Calculated properties

[ωB97M-V//ωB97X-D3(BJ)] the gas-phase dissociative electron attachment e⁻ + GeH2Ph → GeH2⁻ + Ph (remark: not checked against measurements): thermochemical threshold at 0 K = 1.57 eV
[r2SCAN-D4//ωB97X-D3(BJ)] fragmentation of an isolated CrO2Cl(NH2) molecule into CrO2Cl⁻ and NH2 upon electron attachment (remark: not checked against measurements; the double hybrid and the other functionals disagree): thermochemical threshold at 0 K = 0.04 eV
[B2GP-PLYP-D3(BJ)//ωB97X-D3(BJ)] electron-impact polar dissociation of Ga(O2CH) gas to O2CH⁻ + Ga⁺ (remark: not checked against measurements): thermochemical threshold at 0 K = 7.28 eV
[CCSD(T)//ωB97X-D3(BJ)] electron-impact dissociative attachment of CF2I gas forming CF2 and I⁻ (remark: not checked against measurements): thermochemical threshold at 0 K = -2.27 eV
[ωB97M-V//ωB97X-D3(BJ)] gas-phase dissociative ionization e⁻ + TiCpH3 → TiH3⁺ (rearranged) + Cp + 2 e⁻ (remark: not checked against measurements; unsure, as CCSD(T) disagrees): thermochemical threshold at 0 K = 10.87 eV
[CCSD(T)//ωB97X-D3(BJ)] gas-phase dissociative ionization e⁻ + GaMe(CF3) → Ga(CF3) + CH3⁺ + 2 e⁻ (remark: not checked against measurements): thermochemical threshold at 0 K = 11.07 eV
[B2GP-PLYP-D3(BJ)//ωB97X-D3(BJ)] dissociative electron capture by gaseous C6F14 to give CF3CF2CF2CF2CF2CF2⁻ and atomic fluorine, parent molecule: perfluorohexane (remark: not checked against measurements): thermochemical threshold at 0 K = 3.13 eV
[B2GP-PLYP-D3(BJ)//ωB97X-D3(BJ)] gas-phase ion-pair formation e⁻ + In(allyl)Me2 → InMe2⁺ + allyl⁻ + e⁻ (remark: not checked against measurements): thermochemical threshold at 0 K = 7.41 eV